Simulation summary

## Ir2RhCo2 in Cmcm, #63
optB88-vdW results
density of states within about 0.4 eV of the Fermi level: 1.394 states/eV per atom
spin polarisation near the Fermi level: -3.26 %
largest spin moment on one atom: 0.887 μB

## ordered Ta2.5Nb0.5Si2 in P4/m, #83
r²SCAN+D3(BJ) results
density of states within about 0.4 eV of the Fermi level: 0.493 states/eV per atom
energy of mixing from Nb3Si2 and Ta3Si2 in the P4/mbm structure: 8.026 meV/atom

## ordered Sn0.5Ge0.5 in Pmna, #53
AM05 results
density of states within about 0.4 eV of the Fermi level: 0.121 states/eV per atom

## Au4Ge4BiSb3 in P3m1, #156
BEEF-vdW results
density of states within about 0.4 eV of the Fermi level: 0.530 states/eV per atom
energy of mixing from AuGeBi and AuGeSb in the P3m1 structure: 2.865 meV/atom

## ordered HfTe0.25Se0.75 in I4mm, #107
r²SCAN+D3(BJ) results
density of states within about 0.4 eV of the Fermi level: 0.391 states/eV per atom
highest zone-centre vibration of the computed cell: 222.7 cm⁻¹
energy of mixing from HfTe and HfSe in the P4/nmm structure: 8.253 meV/atom

## Mg2Sr in I41/amd, #141
HSE results
density of states within about 0.4 eV of the Fermi level: 0.648 states/eV per atom

## Ti2Mo2Se5Te3 in P3m1, +3% biaxial strain in the (0001) plane
SCAN results
density of states within about 0.4 eV of the Fermi level: 0.328 states/eV per atom

## ZrPdAl in Imma, #74
r²SCAN results
remark: doubtful: a missing or small moment may come from starting with too little spin, or none
density of states within about 0.4 eV of the Fermi level: 0.903 states/eV per atom

## MgTaN2 in R-3m, #166
r²SCAN results
density of states within about 0.4 eV of the Fermi level: 0.268 states/eV per atom

## Hf2Ti2SSe7 in P3m1, #156, biaxially strained by +2% in the (0001) plane
optB86b-vdW results
density of states within about 0.4 eV of the Fermi level: 0.319 states/eV per atom
energy relative to the unstrained cell: 6.897 meV/atom
mean in-plane stress, positive in tension: 2.451 GPa

## WMo2Co2 in I4mm, #107
AM05 results
density of states within about 0.4 eV of the Fermi level: 1.078 states/eV per atom
spin polarisation near the Fermi level: -40.54 %
largest spin moment on one atom: 0.958 μB

## Al6MoWCo4 in I4/mmm, #139
vdW-DF-C09 results
density of states within about 0.4 eV of the Fermi level: 0.659 states/eV per atom
spin polarisation near the Fermi level: 0.88 %
largest spin moment on one atom: 0.030 μB

## InAs in P63/mmc, #194
PBEsol+D3(BJ) results
density of states within about 0.4 eV of the Fermi level: 0.403 states/eV per atom

## ordered Mo1.5W1.5Pt in C2, #5
r²SCAN results
density of states within about 0.4 eV of the Fermi level: 0.750 states/eV per atom
highest zone-centre vibration of the computed cell: 235.4 cm⁻¹
energy of mixing from Mo3Pt and W3Pt in the P2/m structure: -0.374 meV/atom

## V5Cr in Cmmm, #65
GGA-PBEsol results
density of states within about 0.4 eV of the Fermi level: 1.410 states/eV per atom
shear modulus (Hill average): 31.93 GPa
Young's modulus (Hill average): 91.15 GPa
Poisson's ratio (Hill average): 0.427
longitudinal speed of sound in a polycrystal: 6.107 km/s
transverse speed of sound in a polycrystal: 2.177 km/s

## 9R-BaRuO3, applied [1-100]–[11-20] shear of +3.6%
HSE results
density of states within about 0.4 eV of the Fermi level: 0.356 states/eV per atom
energy relative to the unstrained cell: 2.847 meV/atom
shear stress: 1.775 GPa

## AlIn3NPAs2 in Amm2
HSE results
density of states within about 0.4 eV of the Fermi level: 0.084 states/eV per atom

## YLu3Al4 in Im-3m, #229
r²SCAN+SOC results
density of states within about 0.4 eV of the Fermi level: 0.403 states/eV per atom
energy of mixing from YAl and LuAl in the Pm-3m structure: 7.604 meV/atom

## ZrVC in I-42d
HSE12s results
density of states within about 0.4 eV of the Fermi level: 0.454 states/eV per atom

## Zr8AgAuIn2 in C2/m, #12, biaxially strained by +3% in the (001) plane
HSE results
density of states within about 0.4 eV of the Fermi level: 0.815 states/eV per atom
mean in-plane stress, positive in tension: -0.794 GPa

## Mg2LaSc3Zr2O2 in Fmmm, #69
r²SCAN results
density of states within about 0.4 eV of the Fermi level: 0.585 states/eV per atom
highest zone-centre vibration of the computed cell: 452.2 cm⁻¹

## Hf3NbRu2Zn2 in I4mm, #107
GGA-PBEsol results
density of states within about 0.4 eV of the Fermi level: 0.688 states/eV per atom
shear modulus (Hill average): 55.19 GPa
Young's modulus (Hill average): 149.2 GPa
highest zone-centre vibration of the computed cell: 217.7 cm⁻¹
energy of mixing from Hf2RuZn and Nb2RuZn in the P4/mmm structure: 22.61 meV/atom
Poisson's ratio (Hill average): 0.351

## layered LiMoO2 in R-3m, #166
SOGGA11 results
density of states within about 0.4 eV of the Fermi level: 0.234 states/eV per atom

## PtPd3Mn4 in I4/mmm, #139
GGA-PBEsol results
density of states within about 0.4 eV of the Fermi level: 0.542 states/eV per atom
largest spin moment on one atom: 3.660 μB

## TaNb2Os3Rh6 in C2/m, #12
r²SCAN results
density of states within about 0.4 eV of the Fermi level: 0.662 states/eV per atom
highest zone-centre vibration of the computed cell: 236.6 cm⁻¹
energy of mixing from TaOsRh2 and NbOsRh2 in the P4/mmm structure: -0.097 meV/atom

## Y4HfZrP6 in Cmmm
HSE results
density of states within about 0.4 eV of the Fermi level: 0.217 states/eV per atom
shear modulus (Hill average): 75.93 GPa
Young's modulus (Hill average): 184.7 GPa
highest zone-centre vibration of the computed cell: 339.5 cm⁻¹
energy of mixing from Y2ZrP3 and Y2HfP3 in the I4/mmm structure: -0.352 meV/atom
Poisson's ratio (Hill average): 0.216

## Li3Ga3SSe5 in Cm, #8
r²SCAN results
density of states within about 0.4 eV of the Fermi level: 0.441 states/eV per atom

## Zr6Cr3Ir2Pt in Cmmm
r²SCAN+rVV10 results
density of states within about 0.4 eV of the Fermi level: 0.641 states/eV per atom
spin polarisation near the Fermi level: -45.91 %
largest spin moment on one atom: 1.931 μB

## Nb6PdRh in Pm-3, #200
r²SCAN results
density of states within about 0.4 eV of the Fermi level: 0.934 states/eV per atom
shear modulus (Hill average): 83.32 GPa
Young's modulus (Hill average): 220.2 GPa
highest zone-centre vibration of the computed cell: 275.5 cm⁻¹
energy of mixing from Nb3Rh and Nb3Pd in the Pm-3n structure: -0.545 meV/atom
Poisson's ratio (Hill average): 0.321

## Zr3Pt6Fe2Co in C2/m, #12
DFT-LDA results
density of states within about 0.4 eV of the Fermi level: 0.711 states/eV per atom
spin polarisation near the Fermi level: -65.74 %
largest spin moment on one atom: 1.937 μB

## AlB2-type HfB2
PBEsol+SOC results
density of states within about 0.4 eV of the Fermi level: 0.099 states/eV per atom

## TiCo3 in R-3m, #166
PBEsol+SOC results
density of states within about 0.4 eV of the Fermi level: 1.240 states/eV per atom
largest spin moment on one atom: 1.038 μB
largest orbital moment on one atom, in size: 0.056 μB